## elementary step SiHCl₃* → SiHCl₂* + Cl* on CoSi(100) (Co/Si termination, PF₃ precoverage 4.3 nm⁻²), 1.17 nm² cell
rev-vdW-DF2 results
remark: the saddle has no imaginary mode on a rigid slab; an earlier saddle may be higher
TS Si···Cl distance (bond cleavage): 2.94 Å
Bader charge on the adsorbate in the transition state (net): -0.63 e
zero-point energy correction to the forward activation energy: -0.01 eV